When Ti_2 on θ-TaN(0001) terminated by 1 ML NH at the next N sites (best structure found, including reacted configurations) is calculated with PBEsol (remark: it reacts with the surface, and a lower structure may well be missing; an idealized termination), the d<sub>min</sub> to surface H is 1.80 Å.